Calculated properties

amorphous Ga-Zn mixed oxide with a molar Ga-to-Zn ratio of 1:5, Zn atom (with a share of the trapped electrons; neighbours O at 1.92, 1.94 and 2.01 Å; nearest metal Zn at 2.47 Å; 4.43 Å from the defect) at interstitial H (charge -1; as a hydroxyl; nearest metals Ga at 2.2 Å, Ga at 2.5 Å, Zn at 2.6 Å, Zn at 2.6 Å and Zn at 2.9 Å) by LAK ΔSCF on r2SCAN geometries (remark: not checked against measurements; a learned potential made the glass; it may ionize in a larger cell; metals trap two of the electrons, and in HSE06 such forms are almost never as stable as charge +1; without the cell's charged background, about 0.2 eV higher per unit of positive charge) => core-level Zn 2p binding-energy shift (relative to its element's mean in the defect-free film) -0.27 eV
a-In–Ga–Zn–O with cation ratio In:Ga:Zn = 1:3:6, Zn atom (neighbours O at 1.85, 1.90 and 1.92 Å; nearest metal Zn at 3.07 Å; 2.31 Å from the defect) at an O vacancy (charge +2; the missing O was bonded to 1 Ga and 3 Zn; nearest metals Zn at 2.3 Å, Zn at 2.5 Å, Zn at 2.6 Å, Ga at 2.8 Å and Zn at 3.2 Å) by r2SCAN ΔSCF (remark: not checked against measurements; a learned potential made the glass; includes a lasting rearrangement of the glass; without the cell's charged background, about 0.2 eV higher per unit of positive charge) => core-level Zn 2p binding-energy shift (relative to its element's mean in the defect-free film) 0.88 eV
amorphous In-Zn mixed oxide with a molar In-to-Zn ratio of 1:5, Zn atom (with a share of the trapped electrons; neighbours O at 1.97, 1.99 and 2.07 Å; nearest metal Zn at 2.51 Å; 1.59 Å from the defect) at an O vacancy (charge 0; the missing O was bonded to 4 Zn; nearest metals Zn at 1.6 Å, Zn at 1.8 Å, Zn at 1.8 Å, Zn at 2.2 Å and Zn at 2.7 Å) by LAK ΔSCF on r2SCAN geometries (remark: not checked against measurements; a learned potential made the glass; it may ionize in a larger cell) => core-level Zn 2p binding-energy shift (relative to its element's mean in the defect-free film) 0.05 eV
amorphous InGaZnO4, metal with a share of the trapped electrons at an O vacancy holding one H (charge -1; with two electrons trapped on metals) by HSE06 ΔSCF on r2SCAN geometries (remark: not checked against measurements; a learned potential made the glass; without the cell's charged background, about 0.2 eV higher per unit of positive charge; some sites may ionize in a larger cell; some sites include a lasting rearrangement of the glass; most sites are probably less stable than at charge +1) => core-level Zn 2p binding-energy shift (relative to its element's mean in the defect-free film, mean over 27 sites where that is Zn) -0.13 eV, core-level Zn 2p binding-energy shift (relative to its element's mean in the defect-free film, lowest of 27 sites where that is Zn) -0.58 eV, core-level Zn 2p binding-energy shift (relative to its element's mean in the defect-free film, highest of 27 sites where that is Zn) 0.47 eV, core-level Zn 2p binding-energy shift (relative to its element's mean in the defect-free film, mean over the 5 sites where it's bonded to 2 O and 1 H) 0.16 eV, core-level Zn 2p binding-energy shift (relative to its element's mean in the defect-free film, mean over the 15 sites where it's bonded to 3 O) -0.20 eV, core-level Zn 2p binding-energy shift (relative to its element's mean in the defect-free film, mean over the 5 sites where it's bonded to 4 O) -0.36 eV
amorphous In-Zn mixed oxide with a molar In-to-Zn ratio of 1:2, Zn atom (neighbours O at 1.90, 1.91 and 1.96 Å; H at 1.71 Å; nearest metal Zn at 2.88 Å; 1.71 Å from the defect) at an O vacancy holding one H (charge -1; as H on metal; the missing O was bonded to 3 In and 2 Zn; nearest metals In at 1.8 Å, Zn at 2.1 Å, In at 2.3 Å, In at 2.8 Å and Zn at 2.9 Å) by HSE06 ΔSCF on r2SCAN geometries (remark: not checked against measurements; a learned potential made the glass; it may ionize in a larger cell; metals trap two of the electrons, and in HSE06 such forms are almost never as stable as charge +1; without the cell's charged background, about 0.2 eV higher per unit of positive charge) => core-level Zn 2p binding-energy shift (relative to its element's mean in the defect-free film) 0.27 eV